formula; system; method; remark; result
thermal atomic layer deposition of iridium on Ir(111) with Ir(EtCp)(CO)₂ as the precursor and NH3 as the co-reactant; doses: 10 Pa for 2 s then 100 Pa for 10 s, with 5 s purges; a mean-field microkinetic model on r2SCAN+rVV10//rev-vdW-DF2 (worse than guessing on published processes); "this model missed its lab check; the precursor already loosens a ligand as it lands; the model has no sink for the precursor's carbon, so any that stays limits growth; self-limited growth, with solid C favoured; may be a numerical spike"; net Ir gain per ALD cycle at a substrate temperature of 400 °C 17 atoms/nm²
thermal ALD of IrSi on Si-terminated IrSi(011) (axes b < a < c) from Ir(Me-amd)(CO)2, then Si2H6; doses: 10 Pa for 2 s then 100 Pa for 10 s, with 5 s purges, Me-amd: N,N'-dimethylacetamidinate; a mean-field microkinetic model on optB88-vdW//rev-vdW-DF2 (worse than guessing on published processes); "this model missed its lab check; growth from the precursor alone may be false; the precursor already loosens a ligand as it lands; the model has no sink for the precursor's carbon, so any that stays limits growth; unlimited, CVD-like growth from an endless supply of gas, off the film's composition, with solid C favoured; the amount may depend on the film's assumed reach"; "net Ir gain per ALD cycle at a substrate temperature of 300 °C 410 atoms/nm²; net Si gain per ALD cycle at a substrate temperature of 300 °C 690 atoms/nm²"